Computed values

OFR2 gives Al₄Ti₂C₅ [R-3m] a density of states within about 0.4 eV of the Fermi energy of 0.181 states/eV per atom.

DFT (r2SCAN) predicts that the (010) surface plane of K₂PbSn₂Se₄ [C2/m] (8.3 Å film) has an E_vac − E_VBM of 4.07 eV.

DFT (r2SCAN) gives TaWCr₂ [P4/mmm] a density of states within about 0.4 eV of the Fermi energy of 0.600 states/eV per atom.

DFT (r2SCAN) gives the (110) surface of RhSn4 [I41/acd] (8.9 Å film) a work function of 4.35 eV.